First-principles data

| formula | space group | system | functional | energy relative to the unstrained structure [meV per atom] | σ_uniaxial (tensile > 0) [GPa] |
|---|---|---|---|---|---|
| V6Ru7 | R-3m, rhombohedral | +1.5% uniaxial strain along [0001], other dimensions held | PET-OMat-S (machine-learned potential) | 3.238 | 5.055 |